Calculated properties

protolytic equilibrium [AsO(OH)3] ⇌ [AsO2(OH)2]⁻ + H⁺ in aqueous medium
functional: ωB97M-V/C-PCM//B3LYP-D4 with no outer waters and a literature proton hydration energy
remark: the same calculation in ωB97M-V/SMD missed its lab check
pK_a at 25 °C: 2.7

atomic F adsorbed on Mo(111)
functional: rev-vdW-DF2
remark: this method missed its lab check on binding energies
ΔG_ads (harmonic approximation, 200 °C, 10 Pa): -4.39 eV
ΔG_ads (harmonic approximation, 300 °C, 10 Pa): -4.19 eV
ΔG_ads (harmonic approximation, 400 °C, 10 Pa): -3.99 eV

one indium atom replacing aluminum in the uppermost plane of the aluminum-terminated (001) face of theta-CuAl2
functional: r2SCAN+rVV10 on rescaled rev-vdW-DF2 geometries
remark: the same calculation in rev-vdW-DF2 missed its lab check on pure metals
energy change on replacing one aluminum atom with indium drawn from gaseous InH3 less 3/2 H2, the removed atom going to solid aluminum: -2.14 eV
energy of the impurity at this site relative to the same kind of site 4.7 Å deep (negative means more stable here): -0.79 eV

glassy InGaZnO4, Zn atom (with a share of the trapped electrons; neighbours O at 1.92, 2.08 and 2.19 Å; nearest metal Ga at 2.41 Å; 2.47 Å from the defect) at interstitial H (charge -1; as a hydroxyl; nearest metals Zn at 2.5 Å, Zn at 2.6 Å, In at 2.6 Å, In at 2.8 Å and Ga at 2.9 Å)
functional: LAK ΔSCF on r2SCAN geometries
remark: not checked against measurements; a learned potential made the glass; metals trap two of the electrons, and in HSE06 such forms are almost never as stable as charge +1; includes a lasting rearrangement of the glass; without the cell's charged background, about 0.2 eV higher per unit of positive charge
zinc 2p core-level binding energy minus its mean value in the film without defects: -0.03 eV

α-quartz SiO2(0001) with 9.7 F per nm², etch step (*O)2SiF2 + CH3F(g) → (*O)SiF3 + *OCH3 (CH3F breaking the Si-O back bond), 1.44 nm² cell
functional: transition-state theory on rev-vdW-DF2//r2SCAN+rVV10
remark: r2SCAN+rVV10 missed its lab check on barriers
common logarithm of the rate in s⁻¹ per empty site for crossing the barrier from the gas at 1 Torr and 25 °C: -40.7
common logarithm of the rate in s⁻¹ per empty site for crossing the barrier from the gas at 1 Torr and 250 °C: -22.7
common logarithm of the rate in s⁻¹ per empty site for crossing the barrier from the gas at 1 Torr and 600 °C: -12.8
log₁₀ of the surface reaction rate constant k (s⁻¹) from the adsorbed state at 25 °C: -33.0
log₁₀ of the surface reaction rate constant k (s⁻¹) from the adsorbed state at 250 °C: -14.2

bare Rh(111), reaction C5H5* + H* → CpH (ligand's removal by adsorbed hydrogen; following CpH → C5H5* + H*), 0.99 nm² cell
functional: transition-state theory on rev-vdW-DF2//r2SCAN+rVV10
remark: not checked against measurements; its electronic state is in doubt; r2SCAN+rVV10's magnetism here may be an artefact; the products lie above the transition state
log10 k (k in s⁻¹) at 100 °C: 0.7
log10 k (k in s⁻¹) at 200 °C: 3.4
log10 k (k in s⁻¹) at 300 °C: 5.1
log10 k (k in s⁻¹) at 400 °C: 6.3

tungsten carbide (WC) (P-6m2), freestanding 0.44 nm thick membrane with (11-20) surface orientation, made, 3-monolayer film, J ∥ [0001], 300 K
functional: PBEsol + non-self-consistent spin-orbit coupling on rescaled r2SCAN geometries
remark: not checked against measurements; functionals differ widely on its moments
ballistic-limit G/W: 6.61 G₀/nm
G_ballistic/A: 1.18 ×10¹⁵ S/m²
specific ballistic conductance (G/A) divided by its bulk value: 4.92
conductivity normalised by its bulk value at the same constant τ: 3.97

a-Al2O3 (7.2 OH/nm²), reaction C2F3O2* + H2 → CF3COOH + H* at a full inhibitor layer of CF3COOH (bound by CF3COOH + OH* → C2O2F3* + H2O; 3.6 per nm²), 10 Pa gas pressure, 1.11 nm² cell
functional: transition-state theory on rev-vdW-DF2//r2SCAN+rVV10
remark: r2SCAN+rVV10 missed its lab check on layers' densities and losses; one patch of a glass that a learned potential made; the slab has a lower form
Arrhenius parameter Ea for the rate constant from the adsorbed state at 250 °C: 1.95 eV
log10[k(250 °C)/s⁻¹] for the adsorbed precursor state reacting: -7.5
log10 of the reverse rate constant in s⁻¹ at 250 °C: 6.6
Arrhenius activation energy of the gaseous product's desorption step, 250 °C: 0.71 eV
log10 k_des (k_des in s⁻¹) for the gaseous product at 250 °C: 10.3
log10 of the reaction probability per surface collision at 250 °C: -20.9

a-InGaZnO (In:Ga:Zn = 10:1:1), O atom (bonded to 3 In; 3.51 Å from the defect) at interstitial H (charge -1; as a hydroxyl; nearest metals In at 2.6 Å, Ga at 2.7 Å, In at 2.7 Å, In at 2.7 Å and In at 2.8 Å)
functional: LAK on r2SCAN geometries
remark: such values missed their lab check; a learned potential made the glass; it may ionize in a larger cell; metals trap two of the electrons, and in HSE06 such forms are almost never as stable as charge +1
¹⁷O quadrupolar coupling constant C_Q: 4.52 MHz

SiCl2(ads) → SiCl(ads) + Cl(ads) on TiSi2(111) (C54 phase, Si termination, Si precoverage 17.6 nm⁻²), supercell area of 1.36 nm²
functional: RPBE//rev-vdW-DF2
remark: the layer has a lower arrangement that the search missed; the surface itself rearranges; the layer rearranges into a lower form than its reference; the search may have missed a lower arrangement of the layer
transition-state energy referenced to the vapour-phase reactant: -1.32 eV
transition-state destabilization relative to the clean surface, both energies referenced to the gas (positive = less stable): -0.81 eV

baddeleyite (zirconia), Ta substitutional on Zr (Ta_Zr), charge +1, atom: O with 1 Ta at 1.94 Å and 2 Zr at 2.15 to 2.23 Å, 1.9 Å from the defect
functional: PBEsol ΔSCF on r2SCAN geometries
remark: such values missed their lab check
O 1s XPS chemical shift vs. the equivalent site in the defect-free crystal: 0.60 eV
O 1s BE shift referenced to the mean over O sites in the pristine host: 0.37 eV

neutral complex [Sn(SO4)(H2O)3] in water, seesaw, singlet, ligand bound by 1 sulfuryl O; ligand, in any protonation state: sulfate
functional: ωB97M-V/SMD//B3LYP-D4 with 12 explicit outer waters
total IAO charge of the explicit outer hydration shell: 0.03 e

gas-phase dissociative electron attachment e⁻ + iPrOH → iPr + OH⁻, parent molecule: isopropanol
functional: PBE0-D3(BJ)//ωB97X-D3(BJ)
remark: not checked against measurements
thermodynamic threshold (T = 0 K): 2.27 eV

aluminum arsenide (AlAs), interstitial Cr (Cr_i)
functional: DD-RSH-CAM
remark: a lower state may be missing; a charge may not be stable; this method missed its lab check on levels
no-phonon line energy for electron trapping by the defect in charge state +2: 2.05 eV
E_rel (e⁻ capture at q = +2): 0.21 eV
average phonon energy for electron capture in charge state +2: 41 meV
lower limit on the Huang–Rhys factor for electron capture by a center of charge +2: 5.1
classical nonradiative multiphonon (NMP) barrier for electron capture in charge state +2: 4.08 eV
Eem (radiative e⁻ capture, initial charge +2): 1.85 eV

amorphous InGaO_x (In/Ga = 3/1), O atom (of those within 4 Å) whose 1s level changes most at an O vacancy (charge +2)
functional: r2SCAN with half a core hole
remark: such values missed their lab check; a learned potential made the glass; some sites include a lasting rearrangement of the glass
1σ scatter of the O K-edge XAS center-of-gravity shift over 16 sites: 0.27 eV
O K-edge absorption centroid shift relative to the same atom without the defect, averaged over the 5 sites coordinated by 2 In and 1 Ga: -0.10 eV
O K-edge absorption centroid shift relative to the same atom without the defect, averaged over the 4 sites coordinated by 3 In and 1 Ga: -0.18 eV
shift of the centroid of the O K-edge absorption (relative to the same atom without the defect, mean over the 4 sites where it's bonded to 4 In): -0.21 eV

substrate-free ultrathin film of anatase-type TiO2 (parent space group I41/amd, (101) orientation, 3 cation layers), clean surface
functional: one-shot HSE06 on r2SCAN+rVV10 orbitals and geometries
remark: not checked against measurements; one-shot gaps come out too wide in this compound; the k-mesh can miss a band edge
mean electron affinity of the two faces: 4.05 eV
theoretical energy band gap (counting any surface states): 4.5 eV